DFT results

bare Pt(111) surface, W atom (in F5W; bonded to 5 F, and to Pt of the surface) of the adsorbed product of the step WF6 → WF5* + F*, adsorbed at an areal density of 0.94/nm² / PBEsol ΔSCF on r2SCAN+rVV10 geometries (remark: not checked against measurements; the program warned about the relaxation's electronic state; the product may have lower forms; less sure for a transition metal in a compound) / core-level W 4f7/2 binding-energy shift (relative to W bonded to 6 F in gaseous WF6, after adding the adsorbate-free surface's work function) -4.97 eV
bare Co(0001) surface, W atom (in Cl4W; bonded to 4 Cl, and to 5 Co of the surface) of reacted WCl6 (split into Cl4W (on Co) and 2 × Cl (on Co)), adsorbed at an areal density of 1.19/nm² / PBEsol ΔSCF on r2SCAN+rVV10 geometries (remark: not checked against measurements; other products may be lower; about the mean of a spin-split line; less sure for a transition metal in a compound) / core-level W 4f7/2 binding-energy shift (relative to W bonded to 6 Cl in gaseous WCl6, after adding the adsorbate-free surface's work function) -5.43 eV